First-principles data

RPBE//rev-vdW-DF2 gives RuCl2(CO)3 adsorbed on Ru(0001) precovered with 10.1 O per nm² (1.59 nm² cell) (remark: the same calculation in rev-vdW-DF2 missed its lab check on clean surfaces; an adsorbed state may be short-lived; it may split as it lands; the clean surface's cell may differ in width; it binds differently on the clean surface) a change in E_ads with respect to the pristine surface (positive = less strongly bound) of 2.16 eV.